{"compound": "Cs2NbOBr5", "space_group": "P4/nmm", "method": "GW (G₀W₀@r2SCAN)", "theoretical band gap [eV]": 3.93}